DFT results

PtRh (space group No. 166), neutral V_Rh defect, 32-atom cell, Rh-rich; SevenNet-l3i5 (machine-learned potential); formation energy E_f 0.68 eV
Sn2GeSi (space group No. 156), neutral Ge_Si defect (next to 1 Ge and 3 Sn), 32-atom cell, from the pure elements; r²SCAN; formation energy E_f -0.18 eV
In6P3As2Sb (space group No. 115), neutral Sb_As defect, 24-atom cell, from the pure elements; revTPSS (remark: doubtful: it includes the strain energy of another functional's geometry); formation energy E_f 0.58 eV
NbTaK2O6 (space group No. 123), neutral V_K defect, 30-atom cell, from the pure elements; MACE-MPA-0+D3(BJ) (machine-learned potential); formation energy E_f 4.13 eV
Al2NbTi3C2 (space group No. 156), neutral V_Al defect (next to 6 Al, 3 Nb and 3 Ti), 32-atom cell, from the pure elements; LDA; formation energy E_f 3.39 eV
Mo4Se5S3 (space group No. 1), neutral Se_Mo defect (site 4 of 4), 24-atom cell, from the pure elements; r²SCAN+D3(BJ); formation energy E_f 5.91 eV
FeNiSb (space group No. 160), neutral V_Sb defect, 24-atom cell, from the pure elements; r²SCAN+rVV10 (remark: doubtful: it includes the strain energy of another functional's geometry); formation energy E_f 3.86 eV
Al3Cu2 (space group No. 164), neutral H_i defect, 30-atom cell, Al-rich; r²SCAN (remark: doubtful: it includes the strain energy of another functional's geometry); formation energy E_f 0.90 eV
Al2GaInP4 (space group No. 6), neutral Al_In defect, 32-atom cell, from the pure elements; LAK (remark: doubtful: it includes the strain energy of another functional's geometry); formation energy E_f -0.91 eV
AlSc3N4 (space group No. 12), neutral Al_Sc defect (site 2 of 2), 32-atom cell, from the pure elements; r²SCAN+D3(BJ) (remark: doubtful: it includes the strain energy of another functional's geometry); formation energy E_f 2.22 eV
InSb3S6 (space group No. 8), neutral S_Sb defect (site 2 of 3), 30-atom cell, from the pure elements; PBE+D3(BJ); formation energy E_f 1.54 eV
γ-HAlO2 (space group No. 36), neutral V_H defect, 32-atom cell, from the pure elements; MACE-MPA-0 (machine-learned potential) (remark: doubtful: it includes the strain energy of another functional's geometry); formation energy E_f 2.75 eV